Calculated properties

Crystal  Space group  System  Method  Remark  Result
amorphous Si3N4 with 4.3 NH2 and 4.3 NH per nm²  -  reaction Ru(tmm)(CO)3 → Ru(tmm)(CO)2* + CO (Ru(tmm)(CO)3 = tricarbonyl(trimethylenemethane)ruthenium) at a full inhibitor layer of benzoic acid (bound by PhCOOH + NH2* → C7H5O2* + NH3; 4.3 per nm²), less one molecule per cell,, 1.16 nm² cell, gas at 10 Pa  transition-state theory on ωB97M-V//r2SCAN+rVV10  not checked against measurements; a higher saddle may lie on the way; from a constrained structure, not a true saddle; its edge-sharing tetrahedra may be unusually reactive; one patch of a glass that a learned potential made; the slab has a lower form; with estimated vibrations  log10 of the net rate per site in s⁻¹, ignoring competing reactions (150 °C) -26.8; log10 of the net rate per site in s⁻¹, ignoring competing reactions (250 °C) -21.7; log10 of the net rate per site in s⁻¹, ignoring competing reactions (350 °C) -18.2
gaseous Zr(vinyl)4⁺  -  doublet, rearranged, cation of: tetravinylzirconium  ωB97X-D3(BJ)  -  Hirshfeld charge on the Zr atom 0.62 e; Hirshfeld spin population on the Zr atom 0.33
CaRh2Ge2  I4/mmm  (001) top surface, current in that plane and perpendicular to [100], single crystal with fully diffuse surfaces  r2SCAN + a Boltzmann size-effect model  not checked against measurements; its bulk resistivity comes from a calculation that missed its lab check  square-wire resistivity at 295 K (5 nm wide) 65.0 μΩ cm; square-wire resistivity at 295 K (10 nm wide) 40.6 μΩ cm; square-wire resistivity at 295 K (20 nm wide) 28.3 μΩ cm
freestanding (101)-oriented HfO₂ thin film 12 cation layers thick, cut from the ferroelectric orthorhombic Pca2_1 phase  -  polar c axis, OH⁻ groups added to the positive face and H⁺ ions to the negative face, 1 of each per 36 Å² surface cell  r2SCAN+rVV10  the same calculation in HSE06 missed its lab check; sensitive to the arrangement of H; the k-mesh can miss a band edge  ionisation energy (from the bulk band edge, polarization's positive face) 6.38 eV; ionisation energy (from the bulk band edge, polarization's negative face) 5.98 eV